Simulation summary

We ran CCSD(T)//ωB97X-D3(BJ) on the gas-phase dissociation Si(OH)(OEt) → Si(OEt) + OH (remark: not checked against measurements) and found that its bond dissociation energy at 0 K is 5.33 eV. We ran r2SCAN-D4//ωB97X-D3(BJ) on the gas-phase dissociation MoO2Cl(NEt2) → MoO2(NEt2) + Cl (remark: not checked against measurements) and found that its bond dissociation energy at 0 K is 4.49 eV.